Simulation summary

formula & system & theory & remark & highest overall energy barrier for domain-wall motion past the defect in the easier direction [eV] & overall energy barrier for the domain wall to pass the defect, harder direction [eV] \\
\hline
Gd in place of Hf at the head-to-tail 90° domain wall on (011) in polar orthorhombic (Pca21) Hf0.5Zr0.5O2 & a twin that exchanges b and c, by the operation (a,c,b), cations ordered in planes that alternate along a, charge -1, defect at (0, 0, 0) of the non-polar parent's cell, one defect per 75 Å² of wall, wall moving with oxygen staying in its cation tetrahedron & PBEsol on r2SCAN+rVV10 geometries & not checked against measurements; the periodic cell distorts the wall's potential step; the wall slides freely from some places; uncorrected for its images' field, which can attract the wall & 0.262 & 0.329 \\